Simulation summary

Ti2PdN (P63/mmc) by DFT (r2SCAN) → bulk modulus 200 GPa
Rb2BaCl6 (P-1) by r²SCAN+rVV10 → bulk modulus 20 GPa
CsTl4Bi2 (No. 58) by r²SCAN+rVV10 → bulk modulus 25 GPa
V36Rh17AlC18 (No. 187) by DFT (r2SCAN) → bulk modulus 254 GPa
Sr3TeO6 (P21/c) by DFT (r2SCAN) → bulk modulus 113 GPa
Ag2GeS3 (No. 36) by r²SCAN+rVV10 → bulk modulus 58 GPa
CaCu2Sn2 (C2/m) by DFT (r2SCAN) → bulk modulus 69 GPa
Ni2N (No. 58) by DFT (r2SCAN) → bulk modulus 199 GPa